First-principles data

formula & space group & theory & result \\
\hline
rubidium lead nickel fluoride Rb₂PbNiF₆ & Fm3̄m, no. 225 & r2SCAN+U & V_zz(Rb) 0.00 ×10²¹ V/m²; V_zz(Pb) -0.123 ×10²¹ V/m²; EFG asymmetry parameter η at the Pb site 0.00; V_zz(Ni) 0.00 ×10²¹ V/m²; V_zz(F) 7.00 ×10²¹ V/m²; EFG asymmetry parameter η at the F site 0.00 \\
Mg8AgZn2 & Immm & r²SCAN & V_zz(Ag) -3.24 ×10²¹ V/m²; EFG asymmetry parameter η at the Ag site 0.42; V_zz(Zn) -1.24 ×10²¹ V/m²; EFG asymmetry parameter η at the Zn site 0.98; magnitude of C_Q(Zn) 3.66 MHz; highest nuclear quadrupole resonance frequency of zinc 0.972 MHz \\
AgMn₃(BO₃)₄ & R32, no. 155 & r2SCAN+U & V_zz(Ag) -2.36 ×10²¹ V/m²; EFG asymmetry parameter η at the Ag site 0.00; V_zz(Mn) -1.31 ×10²¹ V/m²; EFG asymmetry parameter η at the Mn site 0.87; magnitude of C_Q(Mn) 10.4 MHz; highest nuclear quadrupole resonance frequency of manganese 2.81 MHz \\
Ba₃H₅Cl & Cmcm, no. 63 & r²SCAN & V_zz(Cl) -0.37 ×10²¹ V/m²; EFG asymmetry parameter η at the Cl site 0.96; magnitude of C_Q(Cl) 0.732 MHz; highest nuclear quadrupole resonance frequency of chlorine 0.419 MHz \\